DFT results

## KCrP2S7 [C2]
PBEsol+DMFT at 600 K results
proportion of states on the magnetic ions at that gap's poorer edge: 51 %

## BaSrTcO4 [P4/nmm, tetragonal], double counting: following, kelvin: 600
PBEsol+DMFT at 600 K results
proportion of states on the magnetic ions at that gap's poorer edge: 66 %

## Mn5O9 [C2/m, monoclinic], double counting: following, kelvin: 600
PBEsol+DMFT at 600 K results
proportion of states on the magnetic ions at that gap's poorer edge: 50 %

## Li2FeGeO4 [Pmn2_1, orthorhombic], double counting: following, kelvin: 600
PBEsol+DMFT at 600 K results
proportion of states on the magnetic ions at that gap's poorer edge: 1 %